Calculated properties

Task: estimate the DFT-r2SCAN result for a neutral Ga-on-Ca antisite in Ca2PtZn3Ga4 (space group P-4m2) (30-atom cell, from the pure elements).
Answer: energy of formation 2.8 eV

Q: What does vdW-DF give for neutral antisite gallium on the platinum sublattice in tetragonal PtNi$_{2}$Ga (space group I$\bar{4}$m2) (32-atom cell, from the pure elements) (remark: doubtful: it includes the strain energy of another functional's geometry)?
A: The energy of formation is 0.1 eV.